crystal	space group	system	functional	remark	highest Γ-point phonon frequency [cm-1]
LuZrTi2P2	No. 107	(001)-plane biaxial strain: -0.75%	PBEsol	without LO-TO splitting	362
MnCoF6	No. 148	-	r2SCAN	not the ground state; without LO-TO splitting	580
TiVCo2P2	P-4m2	-	PET-OMat-S (machine-learned potential)	without LO-TO splitting	391
LiInC	No. 216	-	PET-OMat-S+D3(BJ) (machine-learned potential)	without LO-TO splitting	392
Na2ZnGeSeS3	No. 8	-	PET-OMAD-S (machine-learned potential)	without LO-TO splitting	375
BaCd2AgZn	No. 107	-	r2SCAN	without LO-TO splitting	134
CuAl2-type Ta2Ni	-	-	HSE06	without LO-TO splitting	352
tetradymite Bi2Te2S	-	uniaxially strained by -3% along [11-20]	rVV10	without LO-TO splitting	187
ordered Mg0.5Zn0.5S	No. 122	uniaxially strained by +3% along [110], zero transverse strain	HISS	without LO-TO splitting	342
Mg2Al3InO8	No. 8	using the Mg2Al3GaO8 cell parameters	r2SCAN	without LO-TO splitting	854
MoAgCu2	Pmm2	-	PBEsol	without LO-TO splitting	241
K3F2Cl	No. 164	-	PBEsol	without LO-TO splitting	255
NbMoSi4	No. 12	at 4.5 GPa	r2SCAN	without LO-TO splitting	407
CaZrN2	P4/nmm	-	PBEsol	without LO-TO splitting	745
Sc2GeSe	No. 166	+1.12% shear, axes [0001] and [1-100]	LDA	without LO-TO splitting	270
Hg3Zn3SeTe5	No. 156	-	r2SCAN	without LO-TO splitting	189